| Formula | Case | Method | Remark | Hydrogen binding energy relative to the interstitial 5.5 Å inside amorphous Al2O3, with the Fermi level at the GaAs valence band maximum (positive if bound) [eV] | EB for H relative to H_i 5.5 Å into a-Al2O3 (EF at GaAs midgap, EB > 0 bound) [eV] |
|---|---|---|---|---|---|
| missing O atom with added H near the Al2O3-on-Ga-terminated-GaAs(001) interface | 0.1 Å into the amorphous Al2O3 from interface 1, the upper cation-terminated (001) face of GaAs against Al2O3 | r2SCAN | one site in one model; includes a wider rearrangement of the stack; a lower structure may be missing; its depth differs with its charge; not checked against measurements | 0.32 | 0.32 |